| Compound | Case | Functional | Remark | Result |
|---|---|---|---|---|
| pyrrolidine adsorbed on α-cristobalite SiO2(101) with 4.9 single silanols per nm² | adsorbed as the whole molecule, 0.61 per square nanometre | r2SCAN+rVV10 | - | deformation energy of the substrate 0.67 eV; adsorbate contribution to the deformation energy 0.02 eV; interaction term of the adsorption energy, with adsorbate and surface in their deformed geometries -1.71 eV; nonlocal dispersion contribution to the adsorption energy -0.24 eV |
| otherwise H-covered Si(001)-2×1 | reaction Ge2H6(g) → GeH3* + GeH3* (dissociative adsorption) at the two atoms of one dimer (bare Si and bare Si), 2.36 nm² cell | r2SCAN+rVV10 | - | d(Ge–Si) in the product (shorter of the two new bonds) 2.37 angstrom; r(Ge-Si) of the longer of the two newly formed bonds in the final state 2.37 angstrom |
| the gas-phase ion-pair formation e⁻ + Hf(EtCp)(NMe2) → Hf(NMe2)⁺ + EtCp⁻ + e⁻ | - | ωB97M-V//ωB97X-D3(BJ) | not checked against measurements; spin-contaminated | thermochemical onset at 0 K 8.39 eV |
| gaseous GaH2(OiPr)⁺ | doublet, cation of: dihydrido(isopropoxo)gallium | ωB97X-D3(BJ) | - | zero-point vibrational energy (ZPVE) 2.991 eV |
| intermediate formed when RuCl2(CO)3 undergoes gas-phase ligand exchange with AlH3 to yield RuHCl(CO)3 and AlH2Cl | spin singlet, original and newly formed bonds coexisting | r2SCAN-D4//ωB97X-D3(BJ) | not checked against measurements | H_rel (298 K, separated reactants as zero) -234.9 kJ mol⁻¹ |
| the aqueous equilibrium [Cu(H2O)4]⁺ + C4H5NO4²⁻ ⇌ [Cu(C4H5NO4)(H2O)]⁻ + 3 H2O | ligand, in any protonation state: L-aspartate | LC-ωPBE-D3(BJ)/SMD//B3LYP-D4 with no outer waters | the same calculation in ωB97M-V/SMD missed its lab check; the method's mean absolute error on like measurements is 8.8 log units | common logarithm of the equilibrium binding constant at 25 °C 15.0 |
| layer of H adatoms on the Si-terminated (111) surface of C54-phase TiSi2 | simulation cell of 1.36 nm² in the surface plane | optB88-vdW//rev-vdW-DF2 | not checked against measurements; the surface itself rearranges; lies above a mixture of thinner and denser layers in rev-vdW-DF2 | average formation energy per adsorbate at a coverage of 6.6 nm⁻², relative to gas-phase H2 -0.19 eV; average formation energy per adsorbate at a coverage of 8.8 nm⁻², relative to gas-phase H2 -0.14 eV; average formation energy per adsorbate at a coverage of 11.0 nm⁻², relative to gas-phase H2 -0.12 eV |
| rhombohedral-stacked WSe2 bilayer in the AbA BcB configuration | ε_xx = ε_yy = -1%, atomic planes listed from the bottom, A/B/C for anions and a/b/c for cations | r2SCAN+rVV10 | not checked against measurements | VBM at K relative to the vacuum level above -5.304 eV; fraction of the VBM state localized on layer 1 from the bottom 0.00 %; fraction of the VBM state localized on layer 2 from the bottom 100 %; conduction band minimum at 0.55 of the way along Γ–K relative to the top vacuum level -3.709 eV; layer-resolved CBM weight (layer 1, numbered bottom to top) 57 %; layer-resolved CBM weight (layer 2, numbered bottom to top) 43 % |
| amorphous HfO2 with 6.7 OH per nm² | reaction Mo(CO)6 → Mo(CO)5* + CO, 1.19 nm² cell, gas at 10 Pa | transition-state theory on ωB97M-V//r2SCAN+rVV10 | r2SCAN+rVV10 missed its lab check on sticking probabilities; one patch of a glass that a learned potential made | Arrhenius E_a of the reaction from the adsorbed state at 250 °C 1.15 eV; log k (base 10, k in s⁻¹) for the surface reaction from the adsorbed state at 250 °C 1.8; log10 of the reverse rate constant in s⁻¹ at 250 °C 6.4; log10 of the reactive sticking coefficient at 250 °C -8.4 |
| silicon-doped ZrO2 in the polar Pca2_1 phase, Si on 6.25% of cation sites | on a (001) polar-phase template at +1% epitaxial strain, in its own energetically favored orientation, one Zr30Si2O64 quasirandom configuration | HSE06 on r2SCAN+rVV10 geometries | not checked against measurements; the best-oriented polar phase is strongly distorted | E_rel (reference: monoclinic film) 59.5 meV per formula unit |
| a-Si2N2O with NH2, OH and NH surface densities of 1.7, 3.4 and 3.4 nm⁻² | reaction O-H* + Si3H8 → O-SiH(SiH3)2* + H2, 1.18 nm² surface unit cell, gas-phase pressure of 10 Pa | transition-state theory on rev-vdW-DF2//r2SCAN+rVV10 | this method missed its lab check on sticking probabilities; its edge-sharing tetrahedra may be unusually reactive; one patch of a glass that a learned potential made; the slab has a lower form | Arrhenius E_a of the reaction from the adsorbed state at 250 °C 1.27 eV; log k (base 10, k in s⁻¹) for the surface reaction from the adsorbed state at 250 °C 0.2; log10 of the reverse rate constant in s⁻¹ at 250 °C -5.4; log10 of the reactive sticking coefficient at 250 °C -13.1 |
| ReBr5⁻(g) → ReBr4⁻(g) + Br(g) | - | ωB97M-V//ωB97X-D3(BJ) | not checked against measurements; far from the other functionals | D(0 K) 2.25 eV |
| unsupported monoclinic θ-Al2O3(100) film (C2/m, 4 cation layers) | indices based on a 11.8 × 2.9 × 5.6 Å unit cell, bare surfaces | r2SCAN+rVV10 | not checked against measurements | γ_surf (mean of both faces) 0.99 J/m²; energy relative to the bulk α (corundum, R-3c) phase 329.4 meV per cation; energy of the crystal that it was cut from relative to the bulk α (corundum, R-3c) phase 76.9 meV per cation; absolute value of the vacuum-level discontinuity across the film 0.00 eV |
| vapor-phase NH3 addition to VOCl3 producing V(NH2)(OH)Cl3 | - | ωB97X-D3(BJ) | - | Δ‡S at 298 K and 1 bar (singlet PES, referenced to separated reactants) -151.2 J/(mol K); zero-point energy of the singlet transition state relative to the separated reactants -2.6 kJ mol⁻¹ |
| Si dangling bond with two Si and one O back bonds near the interface of Si(001) with a HfO2/SiO2 stack | 0.5 Å into the Si from interface 4, the lower (001) face of Si against SiO2, total charge 0, reaction: Si-H + NH3 → Si-NH2 + H2 | DFT-r2SCAN | one path at one site in one model; the products have a lower arrangement; not checked against measurements | final-state energy minus the summed energies of the separate neutral passivated site and gas-phase NH3 molecule 0.11 eV |
| Be-Si co-doped wurtzite GaN with 16.7% Be and 16.7% Si on the cation sites | zero stress, one Ga32Be8Si8N48 special quasirandom structure (SQS) | r2SCAN+rVV10 | this method missed its lab check | high-frequency dielectric constant perpendicular to the c axis 5.05; high-frequency dielectric constant parallel to the c axis 5.22 |